Compound, System, Method, Wiberg bond order from Y to the ligand's phosphoryl O, Lowest Wiberg bond order from Y to water, Highest Wiberg bond order from Y to water
aqueous [Y(HPO4)(H2O)8]⁺, "capped square antiprismatic, singlet, ligand bound by 1 phosphoryl O, protonated at phosphoryl O; ligand, in any protonation state: phosphate", ωB97M-V/SMD//B3LYP-D4 with no outer waters, 0.48, 0.23, 0.30